Computed values

V2Se5 [P21/m]
functional: r²SCAN+D3(BJ)
remark: without LO-TO splitting
highest Γ-point phonon frequency: 357 cm^-1

GaAl4As4Sb [Imm2, No. 44]
functional: DFT (r2SCAN)
remark: without LO-TO splitting
highest Γ-point phonon frequency: 382 cm^-1

BaRh2GaAs [I4mm], -0.5% biaxial strain in the (100) plane
functional: DFT (r2SCAN)
remark: without LO-TO splitting
highest Γ-point phonon frequency: 263 cm^-1

potassium chloride (KCl2) [I4/mmm, No. 139]
functional: DFT-PBEsol
remark: without LO-TO splitting
highest Γ-point phonon frequency: 373 cm^-1